Computed values

Crystal	Space group	Case	lab value	Theory	Remark	Result
NbHfP2	P-6m2, no. 187	uniaxial strain ∥ [1-100]: +0.75%	-	DFT-PBEsol	-	atomic volume 16.7 Å^3/atom
PdCoFe	Imm2, no. 44	-	-	EAM (force field)	-	bulk modulus B0 172 GPa
In2B3PSb4	R3m, no. 160	-	-	PET-OMat-S (machine-learned potential)	-	atomic volume 22.6 Å^3/atom
GeSi3O8	C2, no. 5	-2% biaxial strain parallel to (100)	-	DFT (LDA)	-	longest center-to-vertex distance in the Si coordination polyhedron 1.620 Å; perpendicular strain ε⊥ along the (100) normal 0.252 %
Sn2Cu3Ag3	Pmm2, no. 25	under 2.5 GPa	-	MACE-MPA-0 (machine-learned potential)	-	atomic volume 16.6 Å^3/atom
Cu2Ni2Co	R3m, no. 160	-	-	DFT-PBE	doubtful: it includes the strain energy of another functional's geometry	heat of formation 0.06 eV atom⁻¹
W2SSe3	P3m1	-2.4% biaxial strain in the (0001) plane	-	HSE06@PBE	-	computed energy band gap 1.43 eV
Fe2RuLaO6	R3, no. 146	-	-	PET-OMat-S (machine-learned potential)	-	Hill shear modulus 49.43 GPa; polycrystalline Young's modulus (Hill) 132.9 GPa; elastic tensor component C11 243.8 GPa; elastic tensor component C12 128.4 GPa; elastic tensor component C13 102.5 GPa; elastic tensor component C33 165.4 GPa
TiIn2MgS6	R3, no. 146	in the unit cell of MgBi2TiS6	-	DFT-r2SCAN	-	computed minimum direct band gap 1.431 eV
SnSSe	Cm	+1.2% biaxial strain in the (100) plane	-	PBE+D3(BJ)	-	cell length a 13.46 Å; b 3.804 Å; lattice constant c 8.860 Å; ρ 5.204 g/cm3; ⟨dNN⟩ 2.627 Å; minimum first-shell coordination distance d_min of Sn 2.571 Å
CuAu-ordered AlInAs2	P-4m2	-0.8% uniaxial strain along [110]	-	DFT-PBEsol	-	atomic volume 25.3 Å^3/atom
SnSiO4	Pmmm, no. 47	-	-	HSE06@PBE	-	computed energy band gap 3.73 eV
ZnCd2CaO4	Pm, no. 6	+3.6% [010]/[001] shear strain	-	DFT-PBE	-	strain-induced change in total energy 1.322 meV per atom; τ 0.733 GPa
TaNbC2	P4/mmm, no. 123	-	-	PET-OMAD-S (machine-learned potential)	-	atomic volume 11.0 Å^3/atom
MoWHf2N4	C2/m, no. 12	-	-	DFT-PBEsol	-	atomic volume 10.7 Å^3/atom
wolframite-type indium orthotantalate	-	in the unit cell of YTaO4	-	HSE06@PBE	-	computed minimum direct band gap 4.834 eV
ReMo3S8	Pmm2, no. 25	-3% biaxial strain parallel to (010)	-	PBE+D3(BJ)	-	electronic density of states near the Fermi level (within about 0.4 eV) 0.219 states/eV per atom; strain-induced change in total energy 25.20 meV per atom; direction-averaged in-plane stress σip (positive for tension) -8.023 GPa
NiCoO2	R-3m, no. 166	-1.2% biaxial strain parallel to (0001)	-	rigid-ion Morse (force field)	-	strain-induced change in total energy 3.153 meV per atom; direction-averaged in-plane stress σip (positive for tension) -4.576 GPa
zinc telluride	-	-	band gap 2.26 eV (298 K)	HSE06@PBE	-	computed minimum direct band gap 2.230 eV
Al2BiLaO6	P4/mmm, no. 123	-	-	r²SCAN+D3(BJ)-ATM	-	heat of formation -2.95 eV atom⁻¹
Nb3Sn	Pm-3m	-1.5% biaxial strain in the (111) plane	unstrained Nb3Sn (A15, Pm-3n): band gap 0 eV (a metal, no gap)	DFT-PBEsol	-	computed energy band gap 0.00 eV
HfSi2O6	C2, no. 5	in the unit cell of GeSi2O6	-	DFT-r2SCAN	doubtful	hole effective mass (harmonic mean over directions) 1.939 m_e
In2Mn3Re3C2	P4mm, no. 99	-	-	DFT-r2SCAN	not the ground state	magnetic moment 1.11 Bohr magnetons per atom
PtPdCo2Si4	Pm	-3% uniaxial strain along [010]	-	DFT-PBE	-	atomic volume 13.4 Å^3/atom
Ga2InSb3	I-4m2, no. 119	-	-	PET-OMAD-S+D3(BJ) (machine-learned potential)	-	atomic volume 29.4 Å^3/atom
cadmium diiodide	-	freestanding sheet, ε_biax = +4% in plane	-	HSEsol	-	computed energy band gap 3.57 eV
Cd4S2SeTe	Cm, no. 8	-2% biaxial strain parallel to (001)	-	DFT-r2SCAN	-	strain-induced change in total energy 5.166 meV per atom; direction-averaged in-plane stress σip (positive for tension) -1.351 GPa
GeTa2C2Sn	P3m1	-	-	DFT-PBE	-	electronic density of states near the Fermi level (within about 0.2 eV) 0.521 states/eV per atom
CuAu2TeS3I	Cm	on the lattice of CuAg2TeS3I	-	PBE0	-	computed energy band gap 1.27 eV
zinc blende SiGe	F-43m, no. 216	+5.4% [110]/[001] shear strain	-	DFT-r2SCAN	-	min. optical phonon freq. at Γ (imag. as negative) 403.6 cm^-1; direction-averaged optical dielectric constant 13.15
Pd2SiGe	P21, no. 4	uniaxial strain ∥ [010]: -1%	-	DFT-PBEsol	doubtful: it relaxed to a cell whose proportions differ from the given one's by over 8%	atomic volume 14.9 Å^3/atom
nickel disilicide	Fm-3m, no. 225	under 3 GPa	-	RPBE	-	computed energy band gap 0.00 eV